Computed values

BAl3P3As in P3m1 by MACE-MPA-0 (machine-learned potential) -> incompressibility 87 GPa